{"formula": "Au3InSc2", "sg": "P-3m1, trigonal", "xc": "r²SCAN+SOC", "density of states within about 0.4 eV of the Fermi energy [states/eV per atom]": 0.475}
{"formula": "LuMoO6Ra2", "sg": "I4/mmm, tetragonal", "case": "Se on the O site, 1 out of 18", "xc": "r²SCAN-L", "density of states within about 0.4 eV of the Fermi energy [states/eV per atom]": 0.447}
{"formula": "NiPtRhW", "sg": "I-4m2, tetragonal", "case": "Zn on the Pt site, 1 out of 8", "xc": "HSE06", "density of states within about 0.4 eV of the Fermi energy [states/eV per atom]": 0.409}
{"formula": "D019 Mg3Y", "xc": "PBEsol+SOC", "density of states within about 0.4 eV of the Fermi energy [states/eV per atom]": 0.781}
{"formula": "Au3Ba2Ge4Mg", "sg": "P-4m2, tetragonal", "case": "Bi on the Ge site (site 1 of 3), 1 out of 16", "xc": "HSE06", "density of states within about 0.4 eV of the Fermi energy [states/eV per atom]": 0.311}
{"formula": "NbPd5Zn", "sg": "P4/mmm, tetragonal", "case": "Al on the Zn site, 1 out of 4", "xc": "HSE06", "density of states within about 0.4 eV of the Fermi energy [states/eV per atom]": 0.150}
{"formula": "BiGaGe3Te6", "sg": "Cm, monoclinic", "xc": "HSEsol", "remark": "doubtful: the average over energy may be far from the value at the Fermi level itself, and can even change the other way", "density of states within about 0.4 eV of the Fermi energy [states/eV per atom]": 0.282}
{"formula": "Ga9Hf2Sc", "sg": "P4/mmm, tetragonal", "case": "neutral Sc self-interstitial, 48-atom host supercell", "xc": "rev-vdW-DF2", "density of states within about 0.4 eV of the Fermi energy [states/eV per atom]": 0.369}
{"formula": "Mo3S3Se5Ta", "sg": "P3m1, trigonal", "xc": "GFN1-xTB (tight binding)", "remark": "doubtful: it relaxed to a cell whose proportions differ from the given one's by over 8%", "density of states within about 0.4 eV of the Fermi energy [states/eV per atom]": 0.306}
{"formula": "TaW3S8", "sg": "Imm2", "case": "As substituting for S (site 4 of 4), 1 in 16", "xc": "GFN1-xTB (tight binding)", "density of states within about 0.4 eV of the Fermi energy [states/eV per atom]": 0.318}
{"formula": "Cu3In4Ni5", "sg": "P3m1, trigonal", "xc": "LDA", "density of states within about 0.4 eV of the Fermi energy [states/eV per atom]": 0.558}
{"formula": "dimanganese nitride (Mn2N)", "sg": "P-31m, trigonal", "case": "O on the N site (site 1 of 2), 1 out of 9", "xc": "PBEsol", "density of states within about 0.4 eV of the Fermi energy [states/eV per atom]": 0.920, "spin polarization P close to the Fermi level [%]": 6.99, "total spin moment ms of the cell [μ_B]": 33.28, "maximum local spin moment [μ_B]": 1.857}